DFT results

1. rhodium silicide (RhSi) in Pnma, orthorhombic, Rh–vacancy pair on the Si sublattice: r²SCAN (remark: this method missed its lab check on diffusion in compounds; a lower path may exist) migration barrier (along a) 1.51 eV, activation energy of diffusion, formation plus migration (along a, stoichiometric crystal at 300 °C) 6.38 eV, migration barrier (along b) 0.80 eV, activation energy of diffusion, formation plus migration (along b, stoichiometric crystal at 300 °C) 5.67 eV, migration barrier (along c) 1.51 eV, activation energy of diffusion, formation plus migration (along c, stoichiometric crystal at 300 °C) 6.38 eV
2. one Ti atom on a substrate-free 1T-PtS2 single layer with an isolated S vacancy in the upper atomic plane of S, where it lands from above: r2SCAN+rVV10 (remark: this method missed its lab check) height above the sheet's mid-plane 1.19 Å
3. Br2* ⟶ 2 Br* on TaSi2(10-12) with Si termination: RPBE//rev-vdW-DF2 (remark: the saddle is mainly another motion than the bond's breaking; a reactant or product has no intact minimum) energy of the transition state relative to the gas-phase reactant -0.41 eV
4. amorphous In-Ga-Zn-O (In:Ga:Zn = 5:1:6), O atom (bonded to 2 In, 1 Ga and 1 Zn; 3.51 Å from the defect) at interstitial H (charge -1; as H on metal; nearest metals Zn at 1.6 Å, In at 2.0 Å, Zn at 3.0 Å, Ga at 3.1 Å and Zn at 3.2 Å): r²SCAN (remark: such values missed their lab check; a learned potential made the glass; usually not the lowest form at this charge) quadrupole coupling C_Q of ¹⁷O 1.25 MHz, field-gradient asymmetry η 0.41
5. one Ag atom on free-standing pristine graphene, at 2% biaxial tension: HSE06+rVV10 on r2SCAN+rVV10 geometries (remark: not checked against measurements) barrier to pass through the sheet from where it lands 11.59 eV
6. OH-terminated α-cristobalite SiO2(101) with 4.9 single Si-OH groups per nm², band of the rock of CH3 bonded to N (the 2nd highest in wavenumber of 4 such; one mode per cell) at the reacting site after the step O-H* + SiMe2(NMe2)2 → O-SiMe2(NMe2)* + HNMe2, 1.6 nm² cell: GGA-PBEsol (remark: not checked against measurements; the product may have lower forms) infrared intensity (per cell, field normal to the surface) 0.5 km/mol
7. LuZn3 in Pnma, r2SCAN structure, axes b < a < c: LAK + Boltzmann transport with a constant mean free path (remark: the same calculation in r2SCAN missed its lab check) apparent carrier density from the size of the mean Hall coefficient at 295 K 2.15 ×10²² cm⁻³, Hall mobility at 295 K per nm of mean free path 1.79 cm²/(V s)
8. Si(111) capped by a monolayer of Cl, one on each topmost Si, etch step (*Si)3SiCl + H2O(g) + H2O(g) → (*Si)3Si(OH) + HCl(g) + H2O(g) (H2O replacing Cl, with a second H2O as the proton's relay), 1.15 nm² cell: r2SCAN+rVV10 length of the new Si-O bond in the product 1.64 Å
9. HCl on clean anatase TiO2(001), coverage 0.78 per nm², reacted: split into Cl (on Ti) and H (on O), 1 Cl-H bond opened: RPBE-D3//r2SCAN+rVV10 (remark: not checked against measurements; the real surface's reconstruction is left out; other products may be lower) reactive adsorption energy from the gas (negative if exothermic) -1.95 eV
10. monoclinic hafnium oxide, vacancy-vacancy pair (Va_Hf–Va_O), charge -3, spin 1/2, on the O site with 3 Hf at a mean 2.08 Å, about C1 symmetry, nucleus: O with 4 Hf at 2.15 to 2.23 Å, 2.23 Å from the atom with the most spin: HSE isotropic ¹⁷O hyperfine coupling a -9.21 MHz, axial ¹⁷O hyperfine coupling b (A∥ = a + 2b) -1.55 MHz, net spin on the atom (in its Voronoi cell) 0.012 electrons, net s spin on the atom (in its PAW sphere) 0.001 electrons, net p spin on the atom (in its PAW sphere) 0.006 electrons
11. atomic Ir adsorbed on Ir(211): rev-vdW-DF2 shortest bond from adsorbate Ir to surface Ir 2.54 Å
12. electron-induced dipolar dissociation of gaseous CF2ClBr into F⁻ and CFClBr⁺: r2SCAN-D4//ωB97X-D3(BJ) (remark: not checked against measurements) thermochemical threshold energy at 0 K 9.56 eV